crystal	space group	case	theory	remark	result
diamond-cubic Ge	Fd-3m	P on Ge's site next to Sb on Ge's site, at the measured lattice, charge 0, atom: Ge with 1 P at 2.34 Å and 3 Ge at 2.45 to 2.46 Å, 2.3 Å from the defect	HSE06 ΔSCF on r2SCAN geometries	such values missed their lab check; one k-point can split like atoms by about 0.3 eV	Ge 2p core-electron binding energy shift (ΔCEBE) relative to the pristine lattice 0.12 eV
aqueous-phase Si–O bond cleavage by H2O in a Si(CH3)(OH)2-OSiH3 cluster model of low-k organosilicate glass	-	1 further explicit water, in pure water, direct path with no adduct	PBE0-D3(BJ)/SMD//B3LYP-D4	this method missed its lab check; the change with temperature is unreliable	log10 of the reaction rate per bond in 1/s from the Eyring equation for pure water at 80 °C -6.9; log10 of the reaction rate per bond in 1/s from the Eyring equation for pure water at 160 °C -4.8
an O vacancy in amorphous In-Ga-Zn oxide (In:Ga:Zn = 5:1:3)	-	mean over 6 sites with 2 In + 2 Zn around the O site	HSE06	a learned potential made the glass; not checked against measurements	E_m,min for one vacancy hop, q = +2 0.75 eV
La interstitial in a-HfSiO4	-	Fermi level at the middle of the band gap	r²SCAN	not checked against measurements; a learned potential made the glass	lowest-energy charge state 3 e
amorphous InGaZnO4	-	O atom (bonded to 2 In and 1 Ga; 2.56 Å from the defect) at interstitial H (charge +1; as a hydroxyl; nearest metals Ga at 2.6 Å, In at 2.7 Å, In at 2.7 Å, Ga at 3.0 Å and Zn at 3.4 Å)	r²SCAN	such values missed their lab check; a learned potential made the glass; includes a lasting rearrangement of the glass	¹⁷O NMR quadrupolar coupling parameter C_Q 4.24 MHz; EFG asymmetry parameter η 0.77
hydroxylated (-111) surface of monoclinic HfO2 with 2.3 terminal and 2.3 bridging OH groups per nm²	-	N atom (bonded to 2 C and W, and to Hf of the surface; one of 2 alike) of intact adsorbed W(NtBu)2(NMe2)2, adsorption density 0.57 nm⁻²	PBEsol ΔSCF on r2SCAN+rVV10 geometries	its lab check passed, but had no case like this; at best metastable, as a reacted form is lower	N 1s binding energy (referenced to the vacuum level of the adsorbate-free surface, calibrated to one measured line) 403.19 eV
ordered Hf0.5Zr0.5O2	Pc, No. 7	nitrogen at an interstitial site, N↑ − N↓ equivalent to 0 μB at q = +5 and 1 μB at q = +4, higher-lying local minimum at q = +4	HSE06	one charge is never the lowest (negative U); an unsure charge correction; the carrier changes its orbital on the way; one vibration describes it poorly; a lower structure may be missing; from an extrapolated curve; such barriers missed their lab check, and real ones can be far lower	classical electron capture barrier at charge +5 from the configuration coordinate diagram 0.00 eV
Ir(C2H4)Cp adsorbed on Ir(211) precovered with 4.4 CO per nm²	-	periodic surface cell of 1.82 square nanometres	r2SCAN+rVV10//rev-vdW-DF2	the same calculation in rev-vdW-DF2 missed its lab check on clean surfaces; the clean surface's cell may differ in width	ΔE_ads relative to the clean surface (positive = weaker adsorption) 0.38 eV
Si_2O≡Si dangling bond near the Si(001)/HfSiO4 interface	-	0.7 Å into the Si from interface 1, the upper (001) face of Si against HfSiO4, total charge 0, reaction: among the atoms of Si• + HCl, a step that breaks O-Hf and O-H and forms Si-H and Si-Cl	LC-ωPBE	one path at one site in one model; not checked against measurements	E_FS relative to neutral DB + HCl(g) 0.06 eV
In-Ga-Zn oxide (amorphous, 1:4:1 metal atomic ratio)	-	O atom (bonded to 2 Ga and 1 Zn at 1.83 to 1.93 Å), non-defective cell, melt-quench realization 6	r2SCAN with semicore states	such values missed their lab check; a learned potential made the glass	¹⁷O NMR quadrupolar coupling parameter C_Q 5.88 MHz
In-Ga-Zn oxide (amorphous, 2:1:1 metal atomic ratio)	-	metal atom (of those within 4 Å) whose 1s level changes most at interstitial H (charge +1)	r2SCAN ΔSCF	not checked against measurements; a learned potential made the glass; without the cell's charged background, about 0.2 eV higher per unit of positive charge; some sites include a lasting rearrangement of the glass	avg. ΔBE(Ga 2p) (7 Ga sites, vs. mean Ga BE of the defect-free film) 0.27 eV; ΔE_B(Ga 2p) relative to the Ga average in the defect-free film (minimum of 7 Ga sites) -0.05 eV; Ga 2p chemical shift with respect to the average Ga 2p binding energy in the defect-free film, highest of 7 sites where that atom is gallium 0.78 eV; avg. ΔBE(In 3d) (19 In sites, vs. mean In BE of the defect-free film) 0.19 eV; ΔE_B(In 3d) relative to the In average in the defect-free film (minimum of 19 In sites) -0.18 eV; In 3d chemical shift with respect to the average In 3d binding energy in the defect-free film, highest of 19 sites where that atom is indium 0.65 eV
first intermediate in the aqueous cleavage of the Si-N bond of Si(OSiH3)3-NHSiH3 (a cluster model of silicon oxynitride) by H2F3⁻	-	3 further explicit waters, etchant at 1 mol/L, associative path; at this point: adduct	B3LYP-D4/C-PCM	-	Si–N distance to the leaving group 1.751 Å; length of the new Si-F bond 1.781 Å; bond angle between the newly attached and departing groups 87 deg
inward diffusion of N at the Si-terminated tetragonal WSi2(112) surface	-	the most weakly bound atom of an adsorbed layer of 4.8 N atoms/nm² (4 per cell), with the others left on the surface, from its most stable site up to 2.15 Å deep to that 2.15 to 4.3 Å deep	RPBE on rescaled rev-vdW-DF2 geometries	not checked against measurements; not the effective barrier, as the route passes a lower minimum that would trap the atom	transition-state energy relative to the initial state, excluding zero-point energy 1.88 eV
cubic trinickel silicide	Pm-3m, No. 221	vacancy-assisted cadmium migration, replacing nickel, with a nickel-site vacancy as its partner	optB86b-vdW on r2SCAN geometries	not checked against measurements; an upper bound; activation energies built on it missed their lab check	E_m (3D) 1.16 eV; highest saddle-point energy for solute jumps, relative to the most stable solute–vacancy pair 0.29 eV
sapphire (alumina)	-	defect pair of fluorine incorporated on the oxygen sublattice and gallium incorporated on the aluminum sublattice, charge 0, spin 1/2, about C1 symmetry, nucleus: Al with 6 O at 1.82 to 1.99 Å, 3.62 Å from the atom with the most spin	r2SCAN on HSE06 geometries	this charge is never the stable one; the isotropic part lacks core polarization	isotropic component of the aluminum-27 hyperfine interaction 12.3 MHz; ²⁷Al anisotropic hyperfine constant b (A∥ = a + 2b) 0.76 MHz
gaseous Rh(CH3)3F3	-	-	PBE0-D3(BJ)//ωB97X-D3(BJ)	a species has a lower, rearranged form	energy of the quartet relative to the doublet 72.2 kJ/mol
amorphous In-Ga oxide (In:Ga = 1:2)	-	O atom (bonded to 3 Ga; 3.00 Å from the defect) at interstitial H (charge -1; as H on metal; nearest metals Ga at 1.5 Å, Ga at 1.9 Å, Ga at 2.8 Å, In at 3.0 Å and Ga at 3.1 Å)	LAK on r2SCAN geometries	such values missed their lab check; a learned potential made the glass; usually not the lowest form at this charge	¹⁷O NMR quadrupolar coupling parameter C_Q 3.75 MHz
wurtzite Al0.67Sc0.33N(0001) film sandwiched between Ti-terminated TiN(111) electrodes under short-circuit conditions	-	8 cation planes thick, ordered alloy with zigzag chains of the rarer cation, rock-salt TiN strained to fit the film, abrupt single-domain model, with 1/3 N removed and 1/3 O added for each outermost cation at its top interface, polarized toward the top interface	HSE06 band edges on the r2SCAN+rVV10 line-up	this method missed its lab check; the electrode is strained by up to 5.6%	φ_Bn at the interface where P points from the electrode into the film 0.97 eV; electron barrier Φ_e at the interface with positive bound polarization charge 1.13 eV; hole barrier Φ_h at the interface with negative bound polarization charge 3.25 eV; Schottky barrier for holes Φ_Bp (P toward the contact) 3.09 eV
Ga7AlAs8	F-43m	interstitial Ag, an ordered alloy	r2SCAN with HSE06 band edges + a hydrogenic model with r2SCAN's band mass	a lower state may be missing; spin-orbit coupling matters here, and is left out; less sure for a partly filled d or f shell	(+1/0) thermodynamic transition level above the valence band edge 1.48 eV; (+1/0) thermodynamic transition level below the conduction band edge 0.01 eV
gaseous MgCp(SiMe3)⁺	-	doublet, cation of: (cyclopentadienyl)(trimethylsilyl)magnesium	ωB97X-D3(BJ)	-	zero-point energy 5.335 eV
amorphous In-Zn oxide (In:Zn = 5:1)	-	O atom (neighbours In at 2.15 Å (which has 5 O), In at 2.19 Å (6 O), In at 2.19 Å (6 O), In at 2.38 Å (6 O); 3.39 Å from the defect) at an O vacancy holding one H (charge +1; as H on metal; the missing O was bonded to 2 In and 1 Zn; nearest metals Zn at 1.9 Å, In at 2.2 Å, In at 2.6 Å, Zn at 2.7 Å and In at 3.3 Å)	r2SCAN ΔSCF	not checked against measurements; a learned potential made the glass; includes a lasting rearrangement of the glass; without the cell's charged background, about 0.2 eV higher per unit of positive charge	O 1s XPS binding energy shift vs. the mean over O atoms in the defect-free film -0.21 eV
a-GaZnO (Ga:Zn = 2:1)	-	O atom (bonded to 2 Ga and 1 Zn at 1.86 to 2.01 Å), non-defective cell, melt-quench realization 7	r2SCAN with semicore states	such values missed their lab check; a learned potential made the glass	¹⁷O NMR quadrupolar coupling parameter C_Q 4.70 MHz
gas-phase ligand-exchange reaction ScH2Cl + BH3 → ScH3 + BH2Cl	-	-	CCSD(T)//ωB97X-D3(BJ)	not checked against measurements	reaction enthalpy ΔH_r (298 K) 138.3 kJ/mol
amorphous Ga2O3	-	O atom (bonded to 3 Ga; 3.99 Å from the defect) at interstitial H (charge -1; as H on metal; nearest metals Ga at 1.5 Å, Ga at 2.5 Å, Ga at 2.8 Å, Ga at 3.2 Å and Ga at 3.4 Å)	LAK on r2SCAN geometries	such values missed their lab check; a learned potential made the glass; usually not the lowest form at this charge	¹⁷O NMR quadrupolar coupling parameter C_Q 5.51 MHz